At the r2SCAN+rVV10 level, TaCo₂As₃ (space group P-6) shows an atomic volume of 15.2 Å³/atom.
At the r²SCAN level, Sn₄C (space group P-3m1) (remark: the magnetic order is undecided) shows a magnetization M of 0.02 Bohr magnetons per atom.
At the r²SCAN level, Tl₃CdNi₄O₁₄ (space group R-3m) shows an atomic volume of 10.6 Å³/atom.
According to r²SCAN, the (10-10) face of Cr₂CN (space group P6₃/mmc) has a surface energy γ of 1.77 J/m^2.
According to r2SCAN+U, FeRhO3 (space group R-3) has an energy lowering from the trial's own spin structure to the most stable one found, whether collinear or non-collinear of 0.0 meV per magnetic atom, a noncollinear stabilization energy with the crystal structure held fixed of 0.0 meV per magnetic atom, an energy gain of noncollinear order over the lowest collinear state of 0.0 meV per magnetic atom, a noncoplanar energy gain ΔE vs. the lowest collinear or coplanar spin arrangement of 0.0 meV per magnetic atom, an energy gain of the most stable spin configuration, collinear or otherwise, over ferromagnetic alignment of 23 meV per magnetic atom and a net magnetization μ₀M with unconstrained spin directions of 0.00 T.
At the r²SCAN level, MnFeHfN3 (space group I4/mmm) shows a largest site-resolved magnetic moment of 3.15 Bohr magnetons, a spontaneous magnetization of 0.60 T, a spin polarization ratio at the Fermi energy (absolute value) of 31 % and a min(E_non-FM) − E_FM of -10 meV per magnetic atom.
According to r2SCAN+DMFT at 600 K with a fixed double counting, paramagnetic, TiMn₂GaC₂ (space group P6₃/mmc) (double counting: fixed, bands: r2scan, kelvin: 600) has a theoretical paramagnetic-phase band gap from dynamical mean-field theory of 0.0 eV, a max. long-lived local moment m_z (DMFT, PM phase) of 1.30 Bohr magnetons and a maximum DMFT instantaneous local moment √⟨m_z²⟩ of 2.25 Bohr magnetons.
According to r²SCAN, the (110) surface of Mg2Co (space group Fm-3m) has an E_vac − E_F of 3.81 eV.
At the r²SCAN level, Cr₃Ga (space group P4/mmm) shows a calculated density of 6.90 g/cm^3, a cohesive energy of the solid of 3.36 eV per atom and a N(E_F) of 0.141 per eV per atom.
According to r²SCAN, Ca₃NbO₅ (space group P2₁/c) has a largest site-resolved magnetic moment of 0.37 Bohr magnetons, a spontaneous magnetization of 0.00 T and a min(E_non-FM) − E_FM of -16 meV per magnetic atom.
According to r²SCAN, YMn₂ScO₆ (space group P31m) (remark: the magnetic order is undecided) has a largest site-resolved magnetic moment of 3.16 Bohr magnetons, a spontaneous magnetization of 0.27 T and a min(E_non-FM) − E_FM of -67 meV per magnetic atom.
At the r²SCAN level, Ba₃B₂ (space group Cmcm) shows a calculated density of 3.60 g/cm^3, a cohesive energy of the solid of 3.79 eV per atom and a N(E_F) of 0.65 per eV per atom.
At the GGA-PBEsol level, Ni₂₃B₆ (space group Fm-3m) shows a bulk modulus B_0 of 250 GPa.
According to r²SCAN, Fe2AgGe (space group P-3) has an atomic volume of 14.1 Å³/atom.
At the r2SCAN+U level, Fe₃GaVO₈ (space group Cm) shows an atomic volume of 11.4 Å³/atom.
At the r²SCAN level, strontium acetylide (space group P2) shows a bulk modulus B_0 of 64 GPa.